Simulation summary

- bare W(110) surface versus an amorphous Si3N4 surface with 4.3 NH2 per nm² and 4.3 NH per nm², initial uptake of HfCl4 after the inhibitor 2,2,6,6-tetramethyl-3,5-heptanedione (enol) (100 Pa; a full layer wherever it stays), precursor at 10 Pa: transition-state theory on optB88-vdW//r²SCAN+rVV10 (no better than guessing on published processes) (remark: r2SCAN+rVV10 missed its lab check on sticking probabilities; first steps on ideal surfaces, not a film's selectivity; one patch of a glass that a learned potential made; the slab has a lower form; this approach missed its lab check on selectivity; uptake on Si3N4 may be too high; uptake on W(110) is rough) log10(R_W(110)/R_Si3N4) for uptake at 150 °C 24.6